PBE gives the (112̄0) surface plane of La₂FeAlO₆ (space group R3̄, #148) (11.1 Å slab) (remark: not the ground state) a largest on-site spin moment of 3.746 Bohr magnetons. PBE+D3(BJ) predicts that the Pb_{Li} defect in LiOH (space group P4/nmm, #129) (-1% biaxial strain in the (001) plane, 1/8 doping) has a largest on-site spin moment of 0.195 Bohr magnetons.